Calculated properties

According to PET-OMat-S+D3(BJ) (machine-learned potential), In2AlGaSSe3 (P3m1) (1 + 1 superlattice) has a c$_{44}$ of 10.84 GPa and a largest normal-mode wavenumber at the simulation cell's Brillouin-zone center of 374.0 cm-1.
At the SevenNet-l3i5 (machine-learned potential) level, Ta$_2$NbVC$_4$ (P$\bar{6}$m2) (1 + 1 superlattice) shows a c$_{44}$ of 73.18 GPa.
According to MEAM (force field), MnCo$_2$Ni (P3m1) has a c$_{44}$ of 66.72 GPa, a largest normal-mode wavenumber at the simulation cell's Brillouin-zone center of 276.3 cm-1, a Poisson's ratio (Hill) of 0.319, a longitudinal wave velocity of the polycrystalline aggregate of 5.806 km/s, a v$_t$ (polycrystal) of 2.995 km/s and a Debye temperature from elastic constants of 444.9 K.
At the PET-MAD-S 1.6 (machine-learned potential) level, SnPbSSe (P3m1) (1 + 1 superlattice) shows a c$_{44}$ of 18.53 GPa and a largest normal-mode wavenumber at the simulation cell's Brillouin-zone center of 201.3 cm-1.
According to PET-OMat-S (machine-learned potential), Fe$_2$Co$_2$NiPd (P3m1) (1 + 1 superlattice) has a c$_{44}$ of 41.81 GPa.
At the PET-MAD-S 1.6+D3(BJ) (machine-learned potential) level, In$_2$PSb (P$\bar{4}$m2) shows a c$_{44}$ of 32.04 GPa, a largest normal-mode wavenumber at the simulation cell's Brillouin-zone center of 286.6 cm-1, a Poisson's ratio (Hill) of 0.307, a Vickers hardness H$_V$ from an empirical formula of 3.642 GPa, a longitudinal wave velocity of the polycrystalline aggregate of 4.017 km/s and a v$_t$ (polycrystal) of 2.120 km/s.
According to PET-MAD-S 1.6 (machine-learned potential), LiScSe$_2$ (P$\bar{6}$m2) has a c$_{44}$ of 21.31 GPa, a largest normal-mode wavenumber at the simulation cell's Brillouin-zone center of 303.0 cm-1 and a Poisson's ratio (Hill) of 0.386.
According to PET-MAD-S 1.6 (machine-learned potential), InBPSb (P3m1) has a c$_{44}$ of 27.80 GPa, a largest normal-mode wavenumber at the simulation cell's Brillouin-zone center of 664.2 cm-1, a Poisson's ratio (Hill) of 0.270, a Vickers hardness H$_V$ from an empirical formula of 6.328 GPa, a longitudinal wave velocity of the polycrystalline aggregate of 4.999 km/s and a v$_t$ (polycrystal) of 2.806 km/s.
According to MACE-MPA-0 (machine-learned potential), CuTaO3 (R-3c) has a c$_{44}$ of 81.09 GPa, a largest normal-mode wavenumber at the simulation cell's Brillouin-zone center of 809.1 cm-1, a Poisson's ratio (Hill) of 0.343, a longitudinal wave velocity of the polycrystalline aggregate of 5.943 km/s, a v$_t$ (polycrystal) of 2.903 km/s and a Debye temperature from elastic constants of 431.6 K.
According to PET-OMat-S (machine-learned potential), GaAlBiSb (P3m1) (1 + 1 superlattice) has a c$_{44}$ of 20.26 GPa and a largest normal-mode wavenumber at the simulation cell's Brillouin-zone center of 293.3 cm-1.
At the PET-OMat-S (machine-learned potential) level, Ta$_4$Nb$_2$C$_3$N$_3$ (P$\bar{6}$2m) (1 + 1 superlattice) shows a c$_{44}$ of 154.5 GPa.
According to PET-OMat-S (machine-learned potential), Al$_4$P$_2$AsSb (I$\bar{4}$) has a c$_{44}$ of 50.71 GPa, a largest normal-mode wavenumber at the simulation cell's Brillouin-zone center of 407.8 cm-1, a Poisson's ratio (Hill) of 0.263, a Vickers hardness H$_V$ from an empirical formula of 5.833 GPa, a longitudinal wave velocity of the polycrystalline aggregate of 6.099 km/s and a v$_t$ (polycrystal) of 3.459 km/s.
At the PET-OMat-S (machine-learned potential) level, Zn$_4$S$_2$TeSe (P$\bar{4}$m2) (1 + 1 superlattice) shows a c$_{44}$ of 35.36 GPa.
According to MACE-MPA-0 (machine-learned potential), WMoNi$_6$ (P$\bar{6}$m2) has a c$_{44}$ of 75.98 GPa and a largest normal-mode wavenumber at the simulation cell's Brillouin-zone center of 219.1 cm-1.
At the EAM (force field) level, CoPtCu$_2$ (P4mm) shows a c$_{44}$ of 83.81 GPa, a largest normal-mode wavenumber at the simulation cell's Brillouin-zone center of 275.4 cm-1, a Poisson's ratio (Hill) of 0.348, a longitudinal wave velocity of the polycrystalline aggregate of 4.083 km/s, a v$_t$ (polycrystal) of 1.974 km/s and a Debye temperature from elastic constants of 287.4 K.
According to Stillinger-Weber (force field), ZnCdHg$_2$S$_2$Te$_2$ (P3m1) (1 + 1 superlattice) has a c$_{44}$ of 20.63 GPa.
At the MACE-MPA-0 (machine-learned potential) level, Mn$_6$ZnHgCN (P4/mmm) (2 + 2 superlattice) shows a c$_{44}$ of 79.12 GPa, a Poisson's ratio (Hill) of 0.257, a longitudinal wave velocity of the polycrystalline aggregate of 5.198 km/s, a v$_t$ (polycrystal) of 2.971 km/s and a Debye temperature from elastic constants of 427.9 K.
At the SevenNet-0+D3(BJ) (machine-learned potential) level, AlInGa₂SbAs₃ (R3m) (1/1 superlattice) shows a c$_{44}$ of 14.55 GPa, a largest normal-mode wavenumber at the simulation cell's Brillouin-zone center of 295.3 cm-1, a Poisson's ratio (Hill) of 0.348, a Vickers hardness H$_V$ from an empirical formula of 2.779 GPa, a longitudinal wave velocity of the polycrystalline aggregate of 3.922 km/s and a v$_t$ (polycrystal) of 1.895 km/s.
At the PET-OMat-S (machine-learned potential) level, Nb4CN2 (I-4m2) shows a c$_{44}$ of 97.68 GPa.
According to MACE-MPA-0 (machine-learned potential), Mg2AuAgZnCd (P-6m2) (1 + 1 superlattice) has a c$_{44}$ of 11.73 GPa, a largest normal-mode wavenumber at the simulation cell's Brillouin-zone center of 272.6 cm-1, a Poisson's ratio (Hill) of 0.372, a longitudinal wave velocity of the polycrystalline aggregate of 3.400 km/s, a v$_t$ (polycrystal) of 1.537 km/s and a Debye temperature from elastic constants of 193.7 K.
At the MACE-MPA-0 (machine-learned potential) level, Mg$_2$CdP$_2$ (P$\bar{4}$m2) shows a c$_{44}$ of 28.47 GPa and a largest normal-mode wavenumber at the simulation cell's Brillouin-zone center of 268.9 cm-1.
At the Stillinger-Weber (force field) level, Zn$_2$TeSe (P3m1) shows a c$_{44}$ of 28.31 GPa, a largest normal-mode wavenumber at the simulation cell's Brillouin-zone center of 314.3 cm-1, a Poisson's ratio (Hill) of 0.316, a longitudinal wave velocity of the polycrystalline aggregate of 4.722 km/s, a v$_t$ (polycrystal) of 2.448 km/s and a Debye temperature from elastic constants of 276.6 K.
At the PET-OMat-S (machine-learned potential) level, Cu$_2$TlInS$_4$ (I$\bar{4}$) shows a c$_{44}$ of 34.58 GPa, a largest normal-mode wavenumber at the simulation cell's Brillouin-zone center of 289.0 cm-1, a Poisson's ratio (Hill) of 0.325, a longitudinal wave velocity of the polycrystalline aggregate of 4.118 km/s, a v$_t$ (polycrystal) of 2.099 km/s and a Debye temperature from elastic constants of 248.6 K.
At the SevenNet-l3i5+D3(BJ) (machine-learned potential) level, HfZrSn2S6Se2 (P3m1) (1 + 1 superlattice) shows a c$_{44}$ of 7.67 GPa.